Calculated properties

HSE06 ΔSCF on r2SCAN+rVV10 geometries predicts that an O atom (in C2H6InO3; bonded to C and O) of the adsorbed product of the step O-InMe2* + O3 → O-InMe(CH2-OOOH)* (earlier: InMe3 binds at O-H and loses Me as CH4) on silanol-terminated SiO₂ (α-cristobalite, (101) face) with 4.9 single ≡Si–OH sites per nm² (coverage 0.61 per nm²) (remark: not checked against measurements; the product may have lower forms) has a core-level O 1s binding-energy shift (relative to O bonded to O in gaseous O3) of -2.46 eV.

r2SCAN on HSE06 geometries predicts that a carbon-on-nitrogen substitution complexed with a nitrogen monovacancy in 2H-aluminum nitride (charge -1, spin 1/2, about Cs symmetry, nucleus: Al with 3 N at 1.90 to 1.95 Å, with the most spin, mean of 2 alike) (remark: the isotropic part lacks core polarization) has an isotropic ²⁷Al hyperfine coupling a of 166 MHz and an axial ²⁷Al hyperfine coupling b (A∥ = a + 2b) of 16.1 MHz.